tetragonal Zr₂Co₂Zn in P4/mbm, #127 | r²SCAN | magnitude of e²qQ/h at the Co site: 30.2 MHz | highest ν_NQR(Co): 5.94 MHz | electric field gradient Vzz at Zn: 4.38 ×10²¹ V/m² | ηQ(Zn): 0.11 | magnitude of e²qQ/h at the Zn site: 12.9 MHz | highest ν_NQR(Zn): 3.87 MHz